Calculated properties

Q: What does learned potential, on a structure that it relaxed and DFT didn't give for a (0 1 0)-oriented surface of MnGaB [Cmmm] (slab: large)?
A: The MLIP adsorption energy of N (MLIP-relaxed structure, no DFT relaxation) is 0.51 eV, the MLIP adsorption energy of O (MLIP-relaxed structure, no DFT relaxation) is 0.39 eV and the ΔE_N* − ΔE_O* (ML potential, geometry relaxed by the same potential and not by DFT) is 0.12 eV.